corundum-type In2O3 (R-3c), (0001) surface, 14.6 Å film by PBEsol+D3(BJ) (remark: doubtful: it includes the strain energy of another functional's geometry) -> surface formation energy 1.5 J/m2
B1 magnesium telluride, (001) surface plane, 9.0 Å thick layer by PET-OMat-S (machine-learned potential) -> surface formation energy 0.3 J/m2
tetragonal CoNiSi4 (P4/mmm), (101) surface plane, 9.2 Å thick layer by SevenNet-l3i5 (machine-learned potential) -> surface formation energy 1.2 J/m2
trirutile magnesium ditantalate, (100) surface plane, 7.1 Å thick layer by DFT (PBEsol) -> surface formation energy 1.2 J/m2
fluorite-type cobalt disilicide, (111) surface plane, 12.3 Å thick layer by PET-OMat-S (machine-learned potential) -> surface formation energy 1.3 J/m2
trigonal CdSnSb2 (P3m1), (11-20) surface plane, 9.2 Å thick layer by PET-OMat-S (machine-learned potential) -> surface formation energy 0.3 J/m2
rutile ruthenium oxide, (001) surface plane, 7.7 Å thick layer by DFT (PBE) (remark: doubtful: it includes the strain energy of another functional's geometry) -> surface formation energy 1.8 J/m2
tetragonal hafnium germanate (I41/a), (001) surface plane, 7.9 Å thick layer by SevenNet-l3i5+D3(BJ) (machine-learned potential) -> surface formation energy 1.2 J/m2